VWS2Se2, sheet, cell parameters taken from NbWS2Se2 by DFT (PBE) (remark: doubtful) => WF 5.37 eV
TaWS4, sheet, +0.75% in-plane uniaxial strain perpendicular to the shortest lattice vector by DFT (PBEsol) => WF 5.88 eV
hafnium silicon telluride (HfSiTe), sheet by HSE06 hybrid DFT (remark: doubtful: this k-mesh is coarse for a metal) => WF 4.67 eV
Fe2STe, sheet, +1.2% uniaxial strain in its plane, at right angles to a shortest lattice vector by MS2 (remark: doubtful) => WF 4.41 eV